Computed values

* La4Ga3Sn (Pmm2): r2SCAN log moment slope with log volume 0.30, hydrostatic bulk modulus 53.3 GPa
* manganese(II) nitride (R-3c): r2SCAN log moment slope with log volume 0.86, hydrostatic bulk modulus 106 GPa
* SrMnNiGe2 (I-4m2): r2SCAN log moment slope with log volume 0.44, hydrostatic bulk modulus 72.6 GPa
* MgMnGa2 (P4/mmm): r2SCAN log moment slope with log volume 0.57, hydrostatic bulk modulus 70.7 GPa